compound  space group  method  remark  result  experiment
cubic diamond (C)  -  r2SCAN  -  ΔH_f 0.1 eV/atom  formation enthalpy 1.88 kJ/mol (diamond, 298 K)
interface between a-Ti2Y2O7 and 4H-SiC  -  r2SCAN with hybrid band edges  a learned potential made the glass; this method failed a lab check: barrier for electrons  conduction band offset (CBO, barrier for electrons) -0.299 eV  -
interface between a-Si0.7Al0.3O1.85 and GaN  -  r2SCAN  a learned potential made the glass  density of the dielectric 2.29 g/cm3; ion-clamped dielectric constant of the insulator 2.20  -
Ba3TiO5  R3c, No. 161  r2SCAN  -  high-frequency dielectric constant ε_∞ (r2SCAN) 3.77  -
tetragonal BaSrTi2O6(100) [perovskite (110)] on cubic PbTe(110)  -  r2SCAN+rVV10  -  work per unit area to separate the interface into two free surfaces 0.573 J m⁻²; shortest nearest-neighbour distance across the interface 2.43 angstrom; interface dipole Δ -0.565 eV  -
rock-salt LiF(100) on cubic ZnAl2O4(100)  -  r2SCAN+rVV10  -  shortest nearest-neighbour distance across the interface 1.76 angstrom; interface dipole Δ -0.781 eV  -
cubic NaCl(110) on tetragonal Si3Ge(112) [diamond structure (110)], fit 2  -  r2SCAN+rVV10  -  work per unit area to separate the interface into two free surfaces 0.678 J m⁻²; shortest nearest-neighbour distance across the interface 2.46 angstrom; interface dipole Δ -1.90 eV  -
orthorhombic Mo2C(101) on cubic BAs(111)B, fit 2  -  r2SCAN+rVV10  this method failed a lab check: work of separation  work per unit area to separate the interface into two free surfaces 3.83 J m⁻²  -